First-principles data

CuNiF6 (R-3), at 300 K
functional: r2SCAN+U
κ$_{ph}$: 12 W/(m K)
lattice thermal conductivity κ$_l$ in the absence of isotopic disorder: 12 W/(m K)
κ$_{lat}$ (grain size 100 nm): 8.6 W/(m K)
thermal diffusivity due to phonons: 3.9 mm²/s
C$_V$/V: 3.03 MJ/(m³ K)
anharmonic linewidth/frequency (heat-capacity-weighted, %): 1.8

MgRu$_2$O$_6$ (P321, no. 150), temp. 600 K
functional: r2SCAN
κ$_{ph}$: 7.9 W/(m K)
lattice thermal conductivity κ$_l$ in the absence of isotopic disorder: 8.0 W/(m K)
κ$_{lat}$ (grain size 100 nm): 5.4 W/(m K)
thermal diffusivity due to phonons: 2.1 mm²/s
C$_V$/V: 3.75 MJ/(m³ K)
anharmonic linewidth/frequency (heat-capacity-weighted, %): 2.3

ZnNiGeO$_4$ (P4$_1$22, no. 91), temp. 300 K
functional: r2SCAN+U
κ$_{ph}$: 21 W/(m K)
lattice thermal conductivity κ$_l$ in the absence of isotopic disorder: 22 W/(m K)
κ$_{lat}$ (grain size 100 nm): 8.6 W/(m K)
thermal diffusivity due to phonons: 7.0 mm²/s
C$_V$/V: 3.01 MJ/(m³ K)
anharmonic linewidth/frequency (heat-capacity-weighted, %): 1.1

RbTaWO$_6$ (Ima2, no. 46), temp. 300 K
functional: r2SCAN
κ$_{ph}$: 2.0 W/(m K)
lattice thermal conductivity κ$_l$ in the absence of isotopic disorder: 2.0 W/(m K)
κ$_{lat}$ (grain size 100 nm): 1.9 W/(m K)
thermal diffusivity due to phonons: 0.98 mm²/s
C$_V$/V: 2.04 MJ/(m³ K)
anharmonic linewidth/frequency (heat-capacity-weighted, %): 3.3

PtP$_2$S$_6$ (C2, no. 5), temp. 300 K
functional: r2SCAN+rVV10
κ$_{lat}$ (a axis): 16 W/(m K)
lattice thermal conductivity along the b axis: 15 W/(m K)
phonon thermal conductivity parallel to c: 3.5 W/(m K)

C22H12MnO8 (P-1), at 300 K
functional: r2SCAN+rVV10
κ$_{ph}$: 2.1 W/(m K)
lattice thermal conductivity κ$_l$ in the absence of isotopic disorder: 2.1 W/(m K)
κ$_{lat}$ (grain size 100 nm): 1.9 W/(m K)
thermal diffusivity due to phonons: 1.3 mm²/s
C$_V$/V: 1.71 MJ/(m³ K)
anharmonic linewidth/frequency (heat-capacity-weighted, %): 7.0

GaMoF$_6$ (R$\bar{3}$, no. 148), temp. 600 K
functional: r2SCAN+U
κ$_{ph}$: 4.9 W/(m K)
lattice thermal conductivity κ$_l$ in the absence of isotopic disorder: 4.9 W/(m K)
κ$_{lat}$ (grain size 100 nm): 4.1 W/(m K)
thermal diffusivity due to phonons: 1.6 mm²/s
C$_V$/V: 3.08 MJ/(m³ K)
anharmonic linewidth/frequency (heat-capacity-weighted, %): 4.9

Ag2Mn(BO3)2 (R-3), at 600 K
functional: r2SCAN+U
κ$_{lat}$ (a axis): 2.1 W/(m K)
lattice thermal conductivity along the b axis: 2.1 W/(m K)
phonon thermal conductivity parallel to c: 0.95 W/(m K)

BaGe(AsO$_4$)$_2$ (C2/m, no. 12), temp. 300 K
functional: r2SCAN
κ$_{ph}$: 2.5 W/(m K)
lattice thermal conductivity κ$_l$ in the absence of isotopic disorder: 2.6 W/(m K)
κ$_{lat}$ (grain size 100 nm): 2.1 W/(m K)
thermal diffusivity due to phonons: 1.2 mm²/s
C$_V$/V: 2.13 MJ/(m³ K)
anharmonic linewidth/frequency (heat-capacity-weighted, %): 3.4

CuMg(SeO$_4$)$_2$ (P2$_1$/c, no. 14), temp. 600 K
functional: r2SCAN
κ$_{ph}$: 2.2 W/(m K)
lattice thermal conductivity κ$_l$ in the absence of isotopic disorder: 2.2 W/(m K)
κ$_{lat}$ (grain size 100 nm): 1.9 W/(m K)
thermal diffusivity due to phonons: 0.76 mm²/s
C$_V$/V: 2.96 MJ/(m³ K)
anharmonic linewidth/frequency (heat-capacity-weighted, %): 4.9

ordered GeSe$_{0.5}$S$_{0.5}$ (Pmc2$_1$, no. 26), temp. 300 K
functional: r2SCAN+rVV10
κ$_{ph}$: 4.8 W/(m K)
lattice thermal conductivity κ$_l$ in the absence of isotopic disorder: 5.0 W/(m K)
κ$_{lat}$ (grain size 100 nm): 3.5 W/(m K)
thermal diffusivity due to phonons: 2.8 mm²/s
C$_V$/V: 1.75 MJ/(m³ K)
anharmonic linewidth/frequency (heat-capacity-weighted, %): 1.2

MgFeCrO$_4$ (Imma, no. 74), temp. 600 K
functional: r2SCAN+U
κ$_{ph}$: 14 W/(m K)
lattice thermal conductivity κ$_l$ in the absence of isotopic disorder: 14 W/(m K)
κ$_{lat}$ (grain size 100 nm): 7.9 W/(m K)
thermal diffusivity due to phonons: 3.8 mm²/s
C$_V$/V: 3.59 MJ/(m³ K)
anharmonic linewidth/frequency (heat-capacity-weighted, %): 2.1